Relaxed structures from a DFT study of Ga on As's site next to N on As's site in GaAs (F-43m)

They can include metastable forms, forms that only their symmetry keeps from distorting, and reference structures, such as a clean host or a free molecule. Many lattices were held, and may come from another functional. Learned potentials proposed many of the starting structures, and made any amorphous part.

A supercell with the defect (106 As, 109 Ga and 1 N atoms, charge -2), relaxed in r2SCAN:
216
Lattice="0 0 -17.0037 17.0042 0 0 0 -17.0043 0" pbc="T T T"
Ga 5.671 -5.666 -17.001
As 1.416 -15.591 -15.591
As 7.075 -15.577 -15.581
As 12.761 -15.606 -15.582
As 4.254 -12.753 -15.587
As 9.884 -12.794 -15.628
As 15.586 -12.755 -15.589
As 1.418 -9.917 -15.587
As 7.088 -9.922 -15.589
As 12.745 -9.922 -15.594
As 4.251 -7.085 -15.585
As 9.923 -7.054 -15.62
As 15.584 -7.082 -15.589
As 1.414 -4.249 -15.589
As 7.09 -4.246 -15.594
As 12.745 -4.237 -15.597
As 4.278 -1.411 -15.616
As 9.935 -1.423 -15.591
As 15.552 -1.422 -15.618
Ga 14.172 -16.992 -14.169
Ga -0.001 -14.172 -14.169
Ga 5.663 -14.191 -14.164
Ga 11.331 -14.172 -14.203
Ga 8.523 -11.356 -14.189
Ga 2.838 -11.34 -14.173
Ga 14.164 -11.338 -14.172
Ga 5.676 -8.505 -14.172
Ga 11.333 -8.491 -14.185
Ga 17.001 -8.502 -14.172
Ga 2.835 -5.664 -14.17
Ga 8.503 -5.662 -14.177
Ga 14.159 -5.659 -14.181
Ga 5.674 -2.829 -14.177
Ga 11.312 -2.832 -14.169
Ga 16.987 -2.826 -14.187
Ga 2.845 -0.006 -14.182
Ga 8.503 -0.008 -14.198
As 9.918 -15.59 -12.764
As 1.418 -12.753 -12.751
As 7.088 -12.756 -12.756
As 12.745 -12.759 -12.755
As 4.253 -9.92 -12.753
As 15.585 -9.92 -12.754
As 1.417 -7.084 -12.753
As 7.089 -7.082 -12.751
As 12.75 -7.082 -12.755
As 4.255 -4.247 -12.752
As 15.582 -4.247 -12.756
As 1.415 -1.419 -12.752
As 7.088 -1.416 -12.753
As 12.751 -1.417 -12.756
As 4.241 -15.593 -12.74
As 15.594 -15.591 -12.741
As 9.918 -9.915 -12.749
As 9.918 -4.258 -12.742
Ga 2.829 -14.174 -11.329
Ga 8.508 -14.178 -11.338
Ga 14.163 -14.174 -11.332
Ga 11.334 -11.352 -11.325
Ga 5.676 -11.339 -11.338
Ga 17.002 -11.338 -11.335
Ga 2.837 -8.502 -11.335
Ga 8.508 -8.49 -11.322
Ga 14.166 -8.504 -11.338
Ga -0.001 -5.663 -11.338
Ga 5.675 -5.662 -11.33
Ga 11.331 -5.669 -11.329
Ga 2.85 -2.829 -11.322
Ga 8.506 -2.828 -11.332
Ga 14.162 -2.828 -11.335
Ga 5.673 -0.005 -11.329
Ga 11.327 -0.003 -11.34
Ga 16.997 -0.002 -11.319
As 1.417 -15.592 -9.914
As 7.088 -15.589 -9.914
As 12.744 -15.595 -9.91
As 4.253 -12.752 -9.918
As 9.924 -12.786 -9.888
As 15.585 -12.755 -9.917
As 1.418 -9.919 -9.917
As 7.089 -9.918 -9.915
As 12.75 -9.92 -9.916
As 4.254 -7.083 -9.916
As 9.914 -7.057 -9.891
As 15.588 -7.085 -9.92
As 12.753 -4.252 -9.918
As 1.419 -4.248 -9.916
As 7.092 -4.243 -9.907
As 4.283 -1.424 -9.885
As 9.919 -1.416 -9.908
As 15.561 -1.415 -9.893
Ga 8.502 -16.999 -8.477
Ga -0.001 -14.176 -8.5
Ga 5.672 -14.169 -8.497
Ga 2.837 -11.336 -8.497
Ga 8.504 -11.345 -8.494
Ga 14.162 -11.346 -8.495
Ga 0 -8.504 -8.497
Ga 5.676 -8.497 -8.494
Ga 11.332 -8.495 -8.503
Ga 2.843 -5.662 -8.495
Ga 14.171 -5.667 -8.502
Ga 8.508 -5.621 -8.453
Ga 11.343 -2.84 -8.49
Ga 17.001 -2.83 -8.497
Ga 2.839 -0.001 -8.499
Ga 14.122 -0.004 -8.454
Ga 11.331 -14.227 -8.438
Ga 5.728 -2.826 -8.44
As 4.248 -15.588 -7.09
As 15.59 -15.596 -7.089
As 1.417 -12.755 -7.082
As 7.093 -12.762 -7.078
As 12.747 -12.761 -7.073
As 4.257 -9.919 -7.08
As 9.919 -9.908 -7.093
As 15.584 -9.921 -7.081
As 1.42 -7.082 -7.081
As 7.093 -7.074 -7.076
As 12.754 -7.084 -7.086
As 15.586 -4.251 -7.085
As 4.262 -4.242 -7.075
As 1.419 -1.418 -7.083
As 9.917 -15.668 -6.992
As 9.922 -4.184 -7.018
As 7.165 -1.413 -6.997
As 12.681 -1.421 -7.014
Ga 5.684 -16.975 -5.664
Ga 2.842 -14.172 -5.663
Ga 14.122 -14.242 -5.671
Ga 16.989 -11.353 -5.661
Ga 5.677 -11.346 -5.661
Ga 11.314 -11.335 -5.667
Ga 2.851 -8.49 -5.662
Ga 8.507 -8.5 -5.66
Ga 14.164 -8.501 -5.662
Ga 11.343 -5.656 -5.674
Ga 17.002 -5.663 -5.664
Ga 5.729 -5.608 -5.659
Ga 2.843 -2.823 -5.657
Ga 14.16 -2.837 -5.671
Ga 17.002 -0.007 -5.662
Ga 8.492 -14.191 -5.633
Ga 8.743 -2.622 -5.456
Ga 11.136 -0.227 -5.44
As 12.682 -15.648 -4.262
As 9.94 -12.757 -4.258
As 15.555 -12.784 -4.259
As 1.417 -9.918 -4.253
As 12.752 -9.921 -4.253
As 4.284 -7.053 -4.257
As 9.92 -7.075 -4.25
As 1.419 -4.249 -4.252
As 12.682 -4.18 -4.256
N 9.951 -1.471 -4.304
As 4.266 -1.417 -4.25
As 7.162 -15.691 -4.235
As 1.418 -15.589 -4.25
As 4.282 -12.784 -4.242
As 7.091 -9.922 -4.248
As 15.562 -7.058 -4.25
As 7.166 -4.163 -4.246
As 15.577 -1.416 -4.25
Ga 11.137 -2.608 -3.06
Ga 8.863 -0.189 -3.017
Ga 5.744 -14.22 -2.836
Ga 11.296 -14.227 -2.774
Ga 16.992 -14.177 -2.835
Ga 8.507 -11.368 -2.84
Ga 2.848 -11.35 -2.839
Ga 14.177 -11.332 -2.824
Ga 5.675 -8.499 -2.838
Ga 11.328 -8.507 -2.837
Ga 17 -8.484 -2.837
Ga 2.839 -5.666 -2.836
Ga 8.502 -5.645 -2.828
Ga 14.123 -5.62 -2.839
Ga 5.683 -2.833 -2.804
Ga 17.001 -2.828 -2.841
Ga 2.847 -0.003 -2.836
Ga 14.131 0.001 -2.835
Ga 9.926 -15.663 -1.504
As 9.914 -4.157 -1.498
As 7.158 -1.404 -1.519
As 12.677 -1.42 -1.48
As 4.267 -15.594 -1.422
As 15.573 -15.589 -1.42
As 1.417 -12.757 -1.421
As 7.081 -12.751 -1.403
As 12.767 -12.742 -1.441
As 4.243 -9.908 -1.422
As 9.919 -9.929 -1.42
As 15.596 -9.905 -1.421
As 1.418 -7.079 -1.421
As 7.088 -7.08 -1.419
As 12.743 -7.075 -1.425
As 4.246 -4.258 -1.417
As 15.588 -4.252 -1.426
As 1.417 -1.416 -1.419
Ga 11.285 -16.943 -0.058
Ga 8.534 -14.302 -0.122
Ga 11.329 -5.604 -0.057
Ga 14.118 -2.832 -0.074
Ga 2.846 -14.178 -0.006
Ga 14.146 -14.168 0
Ga 11.332 -11.371 -0.004
Ga 0 -11.336 -0.001
Ga 5.666 -11.334 -0.021
Ga 2.83 -8.497 -0.005
Ga 8.508 -8.505 -0.007
Ga 14.162 -8.498 -0.004
Ga 17.001 -5.666 -0.007
Ga 2.839 -2.831 -0.001
Ga 8.487 -2.802 -0.019
Ga 5.74 -0.006 -0.047
Ga 16.991 0 -0.007
